DFT results

DFT-PBEsol predicts that the (001) surface of B20 NiSi (P213) (8.9 Å film) has a surface formation energy of 1.1 J m⁻².